| Formula | Method | Remark | Ed (hopping, easiest direction) [eV] |
|---|---|---|---|
| a single Au adatom on Ag(111) under 3% of biaxial compression | GGA-PBEsol | not checked against measurements | 0.063 |